Calculated properties

With r2SCAN+rVV10, we obtain for the reaction SiHCl3(g) → SiHCl2* + Cl* (dissociative adsorption; SiHCl2 goes to the Ge atom and Cl to the Si atom) at the two atoms of one dimer (bare Ge and bare Si) on H-terminated Ge(001)-(2×1) except at the reaction site (surface supercell of 2.56 nm²) a Si-Ge internuclear distance across the new bond in the optimized product structure of 2.38 angstrom and a Cl-Si internuclear distance across the new bond in the optimized product structure of 2.08 angstrom.